Simulation summary

I-adsorbed Ge(100) (θ = 7.8 I/nm², clean starting surface: p(2×2), buckled dimers), removal of one surface atom as GeI4(g), 1.28 nm² cell | HSE06//r2SCAN+rVV10 (remark: not checked against measurements; a rebuilt layer, which a real surface needn't reach; an upper bound) | minimum removal energy over the sites sampled, any ligands coming from the surface 1.08 eV
initially adsorbate-free p(2×2) buckled-dimer Si$_{0.5}$Ge$_{0.5}$(100), bearing 6.5 adsorbed Cl atoms per nm², removal of one surface atom as SiCl4(g), 1.23 nm² cell | rev-vdW-DF2//r2SCAN+rVV10 (remark: not checked against measurements; an upper bound; one random arrangement of the alloy) | minimum removal energy over the sites sampled, any ligands coming from the surface 2.67 eV